Task: estimate the PBE+U result for V₂S₂O₁₁ (C2/c).
Answer: largest spin moment on one atom 0.000 μB